Computed values

substrate-free Hf0.5Zr0.5O2 film 6 cation layers thick, cut parallel to the (001) plane of the tetragonal P42/nmc crystal, 2 H2O adsorbed on each side of the slab per 26 Å² cell, Hf and Zr on alternating planes, indexed to a 3.6 × 3.6 × 5.2 Å bulk cell | one-shot HSE06 on r2SCAN+rVV10 orbitals and geometries (remark: not checked against measurements; it may have no barrier to the lower form; only metastable) | energy relative to the bulk monoclinic (P21/c) phase and free H2O at 0 K 108.8 meV per cation